Calculated properties

| compound | system | theory | shortest C–Mo bond length between adsorbate and surface [Å] | shortest O–Mo bond length between adsorbate and surface [Å] | carbon–hydrogen bond length in the adsorbate [Å] | carbon–oxygen bond length in the adsorbate [Å] | oxygen–hydrogen bond length in the adsorbate [Å] |
|---|---|---|---|---|---|---|---|
| CHOH adsorbed on Mo(321) already carrying 6.3 Br adatoms per square nanometre | surface cell area 1.11 nm² | rev-vdW-DF2 | 2.22 | 2.26 | 1.10 | 1.47 | 1.00 |